First-principles data

titanium mercury bromide Ti₂HgBr₄ in C2/m, (010) surface, 8.6 Å film | HISS (remark: doubtful: it includes the strain energy of another functional's geometry) | specific surface energy: 0.15 J m-2